| formula | space group | system | functional | remark | result |
|---|---|---|---|---|---|
| rhombohedral Al4C3 | - | +1.6% biaxial strain in the (0001) plane | PET-OMat-S (machine-learned potential) | - | E_strained − E_unstrained 7.311 meV/atom; mean biaxial stress (tension positive) 6.085 GPa |
| tungsten molybdenum sulfide (WMo2S6) | No. 8 | -0.75% uniaxial strain along [010] | PBE+D3(BJ) | - | E_strained − E_unstrained 0.741 meV/atom; uniaxial normal stress (compression negative) -1.726 GPa |
| ordered Sn0.25Ge0.5625Si0.1875 | No. 156 | -1.5% uniaxial strain along [0001] | PET-OMAD-S (machine-learned potential) | - | E_strained − E_unstrained 1.695 meV/atom; uniaxial normal stress (compression negative) -1.472 GPa |
| thallium chloride (TlCl) | No. 63 | +0.5% biaxial strain in the (100) plane | PET-OMat-S (machine-learned potential) | - | E_strained − E_unstrained 0.109 meV/atom; mean biaxial stress (tension positive) 0.099 GPa |
| ScInSi2O7 | C2 | +1% biaxial strain in the (001) plane | SevenNet-l3i5 (machine-learned potential) | - | E_strained − E_unstrained 1.536 meV/atom; mean biaxial stress (tension positive) 2.011 GPa |
| titanium vanadium oxide (TiVO4) | No. 65 | -2% uniaxial strain along [010] | MACE-MPA-0 (machine-learned potential) | - | E_strained − E_unstrained 3.820 meV/atom; uniaxial normal stress (compression negative) -5.892 GPa |
| Sc3Al2N5 | C2/m | -3% biaxial strain in the (100) plane | GGA-PBEsol | - | E_strained − E_unstrained 30.33 meV/atom; mean biaxial stress (tension positive) -16.48 GPa |
| CuAu-ordered Ga0.5Al0.5As | - | +2% biaxial strain in the (001) plane, other dimensions held | GGA-PBE | - | E_strained − E_unstrained 8.060 meV/atom; mean biaxial stress (tension positive) 2.694 GPa |
| scandium gallium aluminum oxide (ScGaAl2O6) | No. 146 | +3% biaxial strain in the (0001) plane | CHGNet 0.3.0 (machine-learned potential) | - | E_strained − E_unstrained 19.66 meV/atom; mean biaxial stress (tension positive) 10.67 GPa |
| Zn2PCl | No. 156 | +3% biaxial strain in the (0001) plane | PBE+D3(BJ) | - | E_strained − E_unstrained 15.93 meV/atom; mean biaxial stress (tension positive) 3.599 GPa |
| Ge5Si | No. 44 | +1.5% biaxial strain in the (001) plane | PET-OMAD-S (machine-learned potential) | - | E_strained − E_unstrained 3.501 meV/atom; mean biaxial stress (tension positive) 1.658 GPa |
| ScInN2 | P4/mmm | -1% uniaxial strain along [100] | GGA-PBEsol | - | E_strained − E_unstrained 1.307 meV/atom; uniaxial normal stress (compression negative) -3.376 GPa |
| Ca2LaCP | No. 99 | +0.75% biaxial strain in the (001) plane | r²SCAN | - | E_strained − E_unstrained 0.729 meV/atom; mean biaxial stress (tension positive) 0.617 GPa |
| lanthanum yttrium aluminum oxide (La2YAl3O9) | No. 123 | +1.5% biaxial strain in the (001) plane | r²SCAN | - | E_strained − E_unstrained 5.914 meV/atom; mean biaxial stress (tension positive) 5.806 GPa |
| ordered Mg0.5Zn0.5O | No. 156 | +3% biaxial strain in the (0001) plane, other dimensions held | r²SCAN | - | E_strained − E_unstrained 20.17 meV/atom; mean biaxial stress (tension positive) 8.570 GPa |
| Cu3TeS3Cl | R3m | +0.5% biaxial strain in the (11-20) plane | SevenNet-0 (machine-learned potential) | - | E_strained − E_unstrained 0.154 meV/atom; mean biaxial stress (tension positive) 0.279 GPa |
| WGeSi | No. 65 | +1.2% biaxial strain in the (001) plane | SevenNet-l3i5 (machine-learned potential) | - | E_strained − E_unstrained 5.490 meV/atom; mean biaxial stress (tension positive) 4.864 GPa |
| platinum palladium silicide (PtPdSi2) | No. 11 | -1.2% uniaxial strain along [001] | PET-OMat-S (machine-learned potential) | - | E_strained − E_unstrained 1.066 meV/atom; uniaxial normal stress (compression negative) -1.924 GPa |
| titanium oxide (TiO2) | No. 227 | +3% biaxial strain in the (001) plane, other dimensions held | PBE+U | - | E_strained − E_unstrained 23.99 meV/atom; mean biaxial stress (tension positive) 4.740 GPa |
| ordered Ge0.25Si0.75O2 | No. 5 | -1.2% uniaxial strain along [010] | SevenNet-l3i5+D3(BJ) (machine-learned potential) | - | E_strained − E_unstrained 0.299 meV/atom; uniaxial normal stress (compression negative) -0.570 GPa |
| barium strontium titanium oxide (BaSrTi2O6) | No. 99 | -1% biaxial strain in the (110) plane | rigid-ion Morse (force field) | doubtful | E_strained − E_unstrained 2.787 meV/atom; mean biaxial stress (tension positive) -3.637 GPa |
| yttrium scandium indium nitride (Y3Sc2In3N8) | No. 8 | +1% biaxial strain in the (010) plane | r²SCAN | - | E_strained − E_unstrained 2.906 meV/atom; mean biaxial stress (tension positive) 3.775 GPa |
| CoPd intermetallic | No. 156 | +1% biaxial strain in the (11-20) plane | MEAM (force field) | - | E_strained − E_unstrained 2.729 meV/atom; mean biaxial stress (tension positive) 3.338 GPa |
| cubic SrTiO3 | Pm-3m | +2% biaxial strain in the (110) plane | rigid-ion Morse (force field) | - | E_strained − E_unstrained 10.19 meV/atom; mean biaxial stress (tension positive) 6.556 GPa |